DFT results

* H/Si(001)-(2×1), H-covered everywhere but the reaction site, reaction GaCl3(g) → GaCl2* + Cl* (dissociative adsorption; GaCl2 goes to the Ge atom and Cl to the Si atom) at neighbouring atoms of two dimers in one row (bare Si and bare Ge), periodic surface cell, 2.36 nm²: r2SCAN+rVV10 Ga-Ge bond length of the newly formed bond in the product 2.41 angstrom, Cl-Si bond length of the newly formed bond in the product 2.12 angstrom